DFT results

[r²SCAN+rVV10] Li3AlVS4 (space group P21/m): shear modulus μ = 25 GPa, elastic modulus = 66 GPa
[r²SCAN+rVV10] tetragonal AlNiPt2 (space group I4/mmm, no. 139): highest magnetic moment on any atom = 0.80 μB, μ0M = 0.00 T, Fermi-level spin polarization magnitude = 0.00 %, lowest energy among non-FM spin configurations, referenced to FM = -13 meV per magnetic atom